compound	space group	functional	remark	mixing energy relative to Ir$_{4}$Ni$_{5}$ and Ir$_{4}$Pd$_{5}$ in the I4/mmm structure [meV/atom]
Ir4NiPd4	Imm2	LDA	doubtful: it includes the strain energy of another functional's geometry	15.62
PdNi$_{4}$Ir$_{4}$	I4/mmm, No. 139	LDA	doubtful: it includes the strain energy of another functional's geometry	51.34